According to HSE06, RuAmBa2O6 (space group Fm-3m) has a calculated least direct gap of 0.30 eV.
According to r2SCAN, LaNi2Sb2 (space group P4/nmm) has a formation energy of -0.74 eV per atom.
According to r2SCAN, PtRh3Ca2Ge4 (space group P-4m2) has a shear modulus of 35.3 GPa, a Young's modulus of 97.1 GPa, a Poisson ratio of 0.37, a density of 8.09 g/cm³, a hydrostatic bulk modulus of 127 GPa and a universal anisotropy index of 0.25.
According to r2SCAN, SnCoCu6S8 (space group F-43m) has a states at the Fermi level of 0.70 per eV per atom.